Au₄Ag₇Sb (C2/m, No. 12), neutral silver vacancy (site 2 of 4), supercell size: 36 atoms, reference: pure elements; PBEsol; E_form 0.79 eV
Ga₂Al₂N₃As (Cm, No. 8), neutral aluminum-on-gallium antisite (site 4 of 4), supercell size: 32 atoms, reference: pure elements; HSE06 (remark: doubtful: it includes the strain energy of another functional's geometry); E_form -1.17 eV
Ca3Ni2Zn2Sb4 (P-3m1), neutral Sb vacancy (4-fold site), 33-atom cell, from the pure elements; PET-OMat-S (machine-learned potential); E_form 1.41 eV
MgScIr₄Ga₂ (P4/mmm, No. 123), neutral magnesium vacancy, supercell size: 32 atoms, reference: pure elements; HSE06 (remark: doubtful: it includes the strain energy of another functional's geometry); E_form 3.36 eV
Ga₈P₃As₅ (R3m, No. 160), neutral arsenic vacancy (site 1 of 5), supercell size: 48 atoms, reference: pure elements; HSE06 (remark: doubtful: it includes the strain energy of another functional's geometry); E_form 3.79 eV
La₂YGaN (P4/mmm, No. 123), neutral nitrogen vacancy, supercell size: 30 atoms, reference: pure elements; r²SCAN; E_form 4.41 eV
Y₄BiTe₃ (I4/mmm, No. 139), neutral yttrium vacancy (next to 1 Bi and 5 Te), supercell size: 40 atoms, reference: pure elements; PBEsol; E_form 0.75 eV
Ti₄Mo (P1̄, No. 2), neutral titanium-on-molybdenum antisite, supercell of 30 atoms, under titanium-rich conditions; LDA (remark: doubtful: it includes the strain energy of another functional's geometry); E_form 0.12 eV
Mg₂Cd₂S₃Se (Cm, No. 8), neutral magnesium vacancy (next to 3 S and 1 Se), supercell size: 32 atoms, reference: pure elements; LDA (remark: doubtful: it includes the strain energy of another functional's geometry); E_form 5.65 eV
TaNb₄C₅ (R3̄m, No. 166), neutral tantalum-on-niobium antisite (site 1 of 2), supercell size: 40 atoms, reference: pure elements; r²SCAN; E_form -0.10 eV
Y₈CSe₃S₄ (R3̄m, No. 166), neutral carbon-on-sulfur antisite (site 2 of 2), supercell size: 32 atoms, reference: pure elements; HSE06 (remark: doubtful: it includes the strain energy of another functional's geometry); E_form 2.60 eV
Mg₃Zn₈Ga (Cm, No. 8), neutral zinc vacancy (site 5 of 6), supercell size: 36 atoms, reference: pure elements; HSE06 (remark: doubtful: it includes the strain energy of another functional's geometry); E_form -0.14 eV
Hf₃SnN₂ (P6₃/mmc, No. 194), neutral nitrogen vacancy, supercell size: 36 atoms, reference: pure elements; HSE06 (remark: doubtful: it includes the strain energy of another functional's geometry); E_form 3.36 eV
HfZrCN (P4mm, No. 99), neutral carbon vacancy (next to 5 Hf and 1 Zr), supercell size: 48 atoms, reference: pure elements; PBEsol; E_form 1.65 eV
Ti6Rh7Al16 (Fm-3m), neutral Al-on-Rh antisite (site 1 of 2), 29-atom cell, from the pure elements; LDA (remark: doubtful: it includes the strain energy of another functional's geometry); E_form 2.79 eV
CdSb₂O₆ (P3̄1m, No. 162), neutral hydrogen in an interstitial position, supercell size: 27 atoms, reference: pure elements; r²SCAN (remark: doubtful: it includes the strain energy of another functional's geometry); E_form 0.58 eV
MgPtPdAg (Pmmm, No. 47), neutral magnesium-on-platinum antisite, supercell size: 32 atoms, reference: pure elements; MS1 (remark: doubtful: it includes the strain energy of another functional's geometry); E_form -0.54 eV
SrRh₂SiGe (I4mm, No. 107), neutral germanium vacancy, supercell size: 25 atoms, reference: pure elements; PBEsol; E_form 2.98 eV
WMo3S4Se2Te2 (P3m1), neutral Se-on-S antisite (site 1 of 4), 36-atom cell, from the pure elements; PET-MAD-S 1.6+D3(BJ) (machine-learned potential); E_form 0.46 eV
NaNiO6I (P312), neutral O vacancy, 27-atom cell, from the pure elements; PBEsol; E_form 1.78 eV
SiSn (Fmmm, No. 69), neutral lithium in an interstitial position, supercell of 48 atoms, under silicon-rich conditions; r2SCAN+rVV10 (remark: doubtful: it includes the strain energy of another functional's geometry); E_form -0.33 eV
Au5AgGa (P4/mmm), neutral Ga-on-Ag antisite, 28-atom cell, from the pure elements; r2SCAN+SOC (remark: doubtful: it includes the strain energy of another functional's geometry); E_form 0.14 eV
PdBiSe (P3m1, No. 156), neutral selenium vacancy, supercell size: 27 atoms, reference: pure elements; PBEsol; E_form 1.57 eV
Sc₃Cu₂Zn₃ (P6̄2m, No. 189), neutral helium in an interstitial position, supercell size: 24 atoms, reference: pure elements; r2SCAN+D3(BJ)-ATM; E_form 1.52 eV